V_O defect in the interface region of a-HfO2 on a-In2O3, 0.5 Å into the amorphous In2O3 from interface 2, at a site bonded to 1 Hf + 2 In / DFT-r2SCAN (remark: one site in one model; one charge is only metastable; a nearby site is lower; a lower state of another sort isn't counted; not converged with the cell's size; a lower structure may be missing; the same calculation in HSE06 missed its lab check) / (+2/+1) charge transition level above the VBM of amorphous In2O3: 2.50 eV